First-principles data

Formula	Symmetry	Case	Theory	Remark	Result	experiment
WHfO4	P4/mmm	-	DFT (PBE)	-	density of states within about 0.2 eV of the Fermi level 0.781 states/eV per atom; shear modulus (Hill average) 110.8 GPa; Young's modulus (Hill average) 293.0 GPa; Poisson's ratio (Hill average) 0.322; longitudinal speed of sound in a polycrystal 6.119 km/s; transverse speed of sound in a polycrystal 3.137 km/s	-
NiPt2IrSi4	Pm	P = 8 GPa	DFT (PBEsol)	-	density of states within about 0.2 eV of the Fermi level 0.249 states/eV per atom	-
Sn2Cu3Ni3	Pm	[010]–[001] shear strain: +1.5%	DFT (PBE)	-	density of states within about 0.2 eV of the Fermi level 0.488 states/eV per atom	-
ZrSiP2I2	Pm	P = 0.5 GPa	rev-vdW-DF2	-	density of states within about 0.2 eV of the Fermi level 0.295 states/eV per atom	-
AuCo2AlO4	C2/m	-	DFT (PBE)	-	density of states within about 0.2 eV of the Fermi level 0.336 states/eV per atom	-
Pb2Pd	I4/mcm	-	r²SCAN+rVV10	-	density of states within about 0.2 eV of the Fermi level 0.470 states/eV per atom	-
Si4CGe3	Amm2	+1.6% uniaxial deformation along [010], cell otherwise fixed	DFT (PBEsol)	doubtful	density of states within about 0.2 eV of the Fermi level 0.133 states/eV per atom	-
MnPd3	Pm-3m	constrained to the Ni3Mn lattice	DFT (r2SCAN)	-	density of states within about 0.2 eV of the Fermi level 0.710 states/eV per atom; spin polarisation near the Fermi level 1.28 %; largest spin moment on one atom 3.687 μB	unstrained MnPd3 (tetragonal, I4/mmm): ordered moment 4.1 μB (for Mn, 77 K)
CdPbAsCl	P3m1	-	rev-vdW-DF2	-	density of states within about 0.2 eV of the Fermi level 0.237 states/eV per atom	-
ZrTaCN	R3m	constrained to the TaNbCN lattice	LDA (VWN)	-	density of states within about 0.2 eV of the Fermi level 0.281 states/eV per atom; mean Fermi velocity 8.043 10⁵ m/s	-
Cu2NiPt	Cm	-	DFT (r2SCAN)	-	density of states within about 0.2 eV of the Fermi level 0.750 states/eV per atom; mean Fermi velocity 3.211 10⁵ m/s; largest spin moment on one atom 0.610 μB	-
CoFe3B4	Pm	-3.6% uniaxial deformation along [010]	DFT (PBEsol)	-	density of states within about 0.2 eV of the Fermi level 0.653 states/eV per atom; spin polarisation near the Fermi level -70.74 %; largest spin moment on one atom 1.251 μB; energy relative to the unstrained cell 9.084 meV/atom; uniaxial stress, positive in tension -10.91 GPa	-
CoCrF2Cl2	Cmmm	-	DFT (PBEsol)	-	density of states within about 0.2 eV of the Fermi level 0.739 states/eV per atom; spin polarisation near the Fermi level 100 %; largest spin moment on one atom 3.171 μB	-
Cu2TiSc	P4/mmm	-	DFT (LDA)	-	density of states within about 0.2 eV of the Fermi level 1.194 states/eV per atom; mean Fermi velocity 2.257 10⁵ m/s; spin polarisation near the Fermi level 15.56 %; largest spin moment on one atom 0.364 μB	-
Hf2TiC3	I4/mmm	-	DFT (PBE)	-	density of states within about 0.2 eV of the Fermi level 0.140 states/eV per atom; shear modulus (Hill average) 176.7 GPa; Young's modulus (Hill average) 425.1 GPa; elastic constant C11 472.6 GPa; elastic constant C12 135.9 GPa; elastic constant C13 105.6 GPa	-
ZnCuMg2S4	P4mm	-	DFT (r2SCAN)	-	density of states within about 0.2 eV of the Fermi level 0.361 states/eV per atom	-
Cu	Fm-3m	-	DFT (LDA)	-	density of states within about 0.2 eV of the Fermi level 0.289 states/eV per atom; mean Fermi velocity 11.09 10⁵ m/s; energy relative to the I4/mmm structure -41.87 meV/atom	-
SnTeO5	Amm2	-	rVV10	doubtful	density of states within about 0.2 eV of the Fermi level 0.135 states/eV per atom	-
Sn4InPdAu2	P2/m	biaxially strained by +1.5% in the (001) plane	DFT (LDA)	-	density of states within about 0.2 eV of the Fermi level 0.432 states/eV per atom	-
Ba2AsNbO6	P4/mmm	-	RPBE	-	density of states within about 0.2 eV of the Fermi level 0.062 states/eV per atom	-
Ni2TbB2C	I4/mmm	-	DFT (PBEsol)	-	density of states within about 0.2 eV of the Fermi level 1.399 states/eV per atom; spin polarisation near the Fermi level -71.39 %; largest spin moment on one atom 5.786 μB	-
WZrC	P3m1	biaxially strained by -2.25% in the (11-20) plane	DFT (PBE)	-	density of states within about 0.2 eV of the Fermi level 0.549 states/eV per atom; mean Fermi velocity 2.309 10⁵ m/s; energy relative to the unstrained cell 20.86 meV/atom; mean in-plane stress, positive in tension -10.23 GPa	-
SnPdNi2	F-43m	constrained to the Ni2CuSn lattice	WC	-	density of states within about 0.2 eV of the Fermi level 0.588 states/eV per atom; mean Fermi velocity 5.583 10⁵ m/s; largest spin moment on one atom 0.000 μB	-
MnNiAlSn	F-43m	-	DFT (PBE)	-	density of states within about 0.2 eV of the Fermi level 0.685 states/eV per atom; mean Fermi velocity 3.043 10⁵ m/s; spin polarisation near the Fermi level -58.38 %; largest spin moment on one atom 3.245 μB	-
TaBiSr2O6	P4/mmm	-	DFT (PBE)	doubtful	density of states within about 0.2 eV of the Fermi level 0.097 states/eV per atom	-
Ru3Ir	Pmm2	-	DFT (PBEsol)	-	density of states within about 0.2 eV of the Fermi level 0.792 states/eV per atom; mean Fermi velocity 5.922 10⁵ m/s	-
hexagonal InNi2	P63/mmc	-	PW91	doubtful	density of states within about 0.2 eV of the Fermi level 0.632 states/eV per atom	-
FePtB	Fmmm	-	DFT (r2SCAN)	-	density of states within about 0.2 eV of the Fermi level 0.374 states/eV per atom; spin polarisation near the Fermi level -43.92 %; largest spin moment on one atom 2.782 μB	-
ordered Si0.5Ge0.5	P63/mmc	-	rSCAN	-	density of states within about 0.2 eV of the Fermi level 0.342 states/eV per atom; mean Fermi velocity 11.58 10⁵ m/s; energy relative to the R-3m structure 460.2 meV/atom	-
TiCoNiAl	P4mm	-	DFT (r2SCAN)	-	density of states within about 0.2 eV of the Fermi level 0.442 states/eV per atom; mean Fermi velocity 4.242 10⁵ m/s; spin polarisation near the Fermi level 38.09 %; largest spin moment on one atom 1.254 μB	-
W3GeSi5	Fmm2	-	DFT (PBE)	doubtful	density of states within about 0.2 eV of the Fermi level 0.110 states/eV per atom	-
ordered TiSi0.5Ge0.5	C2/m	biaxially strained by -3.6% in the (010) plane	DFT (PBEsol)	-	density of states within about 0.2 eV of the Fermi level 0.481 states/eV per atom; energy relative to the unstrained cell 26.71 meV/atom; mean in-plane stress, positive in tension -7.950 GPa	-